Calculated properties

Task: estimate the DFT-r2SCAN result for an O atom (bonded to 1 In, 1 Ga and 1 Zn; 3.22 Å from the defect) at interstitial H (charge -1; as H on metal; nearest metals Zn at 1.6 Å, Zn at 1.7 Å, Zn at 2.5 Å, Zn at 2.9 Å and Zn at 3.1 Å) in amorphous InGaZnO4 of low density (5.53 g/cm³) (remark: not checked against measurements; a learned potential made the glass; usually not the lowest form at this charge; includes a lasting rearrangement of the glass; without the cell's charged background, about 0.2 eV higher per unit of positive charge; with the core hole its sign may differ).
Answer: initial-state O 1s binding-energy shift (relative to its element's mean in the defect-free film) -0.44 eV and initial-state O 1s binding-energy shift (relative to the same atom without the defect) -0.15 eV